r2SCAN+rVV10 gives ZrTeSe2 (space group Pm) an incompressibility of 37 GPa. PBEsol predicts that orthorhombic YTa2NbO6 (space group Cmcm, No. 63) has an incompressibility of 176 GPa. r2SCAN gives Ti4GaC3 (space group P63/mmc) an incompressibility of 187 GPa. r2SCAN predicts that Ba3SiTe4Br2 (space group Cmc21) has an incompressibility of 25 GPa. r2SCAN predicts that TaNbV3Ge (space group P63mc) has an incompressibility of 194 GPa. r2SCAN gives orthorhombic ordered Sr0.4Ca0.6Si (space group Cmcm, No. 63) an incompressibility of 52 GPa. r2SCAN+rVV10 predicts that monoclinic NbSI3 (space group C2, No. 5) has an incompressibility of 14 GPa. r2SCAN+rVV10 predicts that trigonal Mg5N2S2 (space group P-3m1, No. 164) has an incompressibility of 101 GPa. PBEsol predicts that trigonal Ca10Sc2N7 (space group P-3m1, No. 164) has an incompressibility of 47 GPa. r2SCAN+U predicts that triclinic Na14Cu7Ti5Sn2O28 (space group P-1, No. 2) has an incompressibility of 111 GPa. r2SCAN predicts that orthorhombic AlReO4 (space group Cmmm, No. 65) has an incompressibility of 250 GPa. r2SCAN+rVV10 predicts that NaMgN (space group R3m) has an incompressibility of 57 GPa. r2SCAN predicts that cubic K2Sn2Se3 (space group I213, No. 199) has an incompressibility of 10 GPa. PBEsol predicts that hexagonal Zr2Mo2SiC3 (space group P63/mmc, No. 194) has an incompressibility of 251 GPa. r2SCAN predicts that monoclinic ordered Sn0.5Ge0.5Te (space group Cc, No. 9) has an incompressibility of 29 GPa. r2SCAN predicts that triclinic Tl2MgNiAl10F36 (space group P-1, No. 2) has an incompressibility of 55 GPa. r2SCAN predicts that triclinic Mg5Ga6O14 (space group P-1, No. 2) has an incompressibility of 179 GPa. r2SCAN+rVV10 gives PbPo (space group Fm-3m) an incompressibility of 42 GPa. r2SCAN gives cubic In2GaO4 (space group Fd-3m, No. 227) an incompressibility of 158 GPa. PBEsol gives rhombohedral K2Cd17 (space group R-3m, No. 166) an incompressibility of 45 GPa. r2SCAN predicts that hexagonal SrAl2O(BO3)2 (space group P6322, No. 182) has an incompressibility of 102 GPa. r2SCAN+rVV10 gives tetragonal K2Cu3Se3 (space group P4/nmm, No. 129) an incompressibility of 37 GPa. r2SCAN gives hexagonal Na4Li8Sn3Sb (space group P63mc, No. 186) an incompressibility of 25 GPa. r2SCAN predicts that rhombohedral MgMn(CN2)2 (space group R-3m, No. 166) has an incompressibility of 105 GPa.